DFT results

compound & system & functional & remark & integrated s spin density within the atom's PAW sphere [electrons] & l = 1 projected spin population in the atom's PAW augmentation sphere [electrons] \\
\hline
InGaZnO$_4$ (amorphous) & O atom (neighbours Ga at 1.89 Å (which has 5 O), Zn at 1.99 Å (4 O), Zn at 2.06 Å (4 O), Ga at 2.10 Å (5 O); 2.58 Å from the defect) at an O vacancy holding two H (charge +1; as two H on metals; the missing O was bonded to 2 In, 1 Ga and 1 Zn; nearest metals Ga at 2.1 Å, In at 2.2 Å, Zn at 2.3 Å, In at 2.5 Å and Zn at 3.2 Å) & HSE06 on r2SCAN geometries & a learned potential made the glass; the structure isn't a minimum in HSE06; this form is never the stable one in HSE06 & 0.003 & 0.074 \\